Computed values

* PtNi3 in R-3m: SOGGA E_f 0.0 eV atom⁻¹
* MgLuScIn intermetallic in F-43m, cubic: rev-vdW-DF2 E_f -0.3 eV atom⁻¹
* As₂S₂Te in R3m, rhombohedral: vdW-DF2 E_f -0.1 eV atom⁻¹
* SeSnTeZn in Pmn2₁, orthorhombic: optB86b-vdW (remark: doubtful: it includes the strain energy of another functional's geometry) E_f -0.3 eV atom⁻¹
* Sc₄PdHg intermetallic in P4/mmm, tetragonal: SevenNet-l3i5 (machine-learned potential) E_f -0.4 eV atom⁻¹
* TaNi2Al3 in P4/mmm: MS2 E_f -0.5 eV atom⁻¹
* Cd₅HgSe₄Te₂ in P3m1, trigonal: HSE E_f -0.6 eV atom⁻¹
* GePt₂SiTi₂ in R3m, rhombohedral: HSE E_f -1.1 eV atom⁻¹
* Hf₃MoSSe₅Te₂ in Pm, monoclinic: rVV10 E_f -0.9 eV atom⁻¹
* Pt2SSe3 in P-3m1: DFT-LDA (remark: doubtful: it relaxed to a cell whose proportions differ from the given one's by over 8%) E_f -0.4 eV atom⁻¹
* ZnCuAg₄ intermetallic in C2/m, monoclinic: GGA-PBEsol E_f 0.0 eV atom⁻¹
* Ti₂ZrAl₆ intermetallic in P6/mmm, hexagonal: revTPSS E_f -0.3 eV atom⁻¹
* Mg₅Se₃Te₂ in Imm2, orthorhombic: revTPSS (remark: doubtful: it includes the strain energy of another functional's geometry) E_f -1.1 eV atom⁻¹
* B₂Nb₄SSn in P-6m2, hexagonal: MACE-MPA-0 (machine-learned potential) E_f -0.6 eV atom⁻¹
* BaCa₃S₄ (barium calcium sulfide) in Cmmm, orthorhombic: GGA-PBEsol E_f -2.2 eV atom⁻¹
* Al₄InPSb₄ in R3m, rhombohedral: MS-PBEl E_f -0.2 eV atom⁻¹
* NiAg2Zn3 in P4/mmm: optB88-vdW E_f -0.1 eV atom⁻¹
* AlGaV₂O₈ (aluminum gallium vanadium oxide) in Cm, monoclinic: WC E_f -2.5 eV atom⁻¹
* Al₃BN₃P in P3m1, trigonal: DFT-LDA E_f -1.3 eV atom⁻¹
* Pb₆STe₅ in C2/m, monoclinic: r²SCAN (remark: doubtful: it includes the strain energy of another functional's geometry) E_f -0.5 eV atom⁻¹
* CaAu₄Sb₂ (calcium gold antimonide) in R-3m, rhombohedral: optB88-vdW E_f -0.2 eV atom⁻¹
* In3GaAs3Sb in Pm: r²SCAN E_f -0.3 eV atom⁻¹
* Rb₃YBr₆ (rubidium yttrium bromide) in R-3, rhombohedral: AM05 (remark: doubtful: it includes the strain energy of another functional's geometry) E_f -1.9 eV atom⁻¹
* InFeVBr₆ (indium iron vanadium bromide) in P312, trigonal: SevenNet-l3i5 (machine-learned potential) (remark: not the ground state) E_f -0.8 eV atom⁻¹
* Bi₄Cd₂SiSn in I-42m, tetragonal: PBEsol+D3(BJ) (remark: doubtful: it includes the strain energy of another functional's geometry) E_f 0.3 eV atom⁻¹
* CSe₂Ta₂ in R-3m, rhombohedral: r²SCAN (remark: doubtful: it includes the strain energy of another functional's geometry) E_f -0.9 eV atom⁻¹
* W₄Rh intermetallic in R-3m, rhombohedral: r2SCAN+SOC E_f 0.2 eV atom⁻¹
* SeSiZr₃ in Cmcm, orthorhombic: DFT-LDA (remark: doubtful: it includes the strain energy of another functional's geometry) E_f -0.9 eV atom⁻¹
* Mg₂LiGaS₄ (magnesium lithium gallium sulfide) in I-42m, tetragonal: DFT-LDA E_f -1.3 eV atom⁻¹
* ScTiSnN (scandium titanium tin nitride) in P-6m2, hexagonal: DFT-LDA (remark: doubtful: it includes the strain energy of another functional's geometry) E_f -1.4 eV atom⁻¹
* Cd₃HgSTe₄Zn in Cm, monoclinic: MACE-MPA-0 (machine-learned potential) E_f -0.4 eV atom⁻¹
* HfAgZn intermetallic in P-6m2, hexagonal: DFT-LDA E_f -0.2 eV atom⁻¹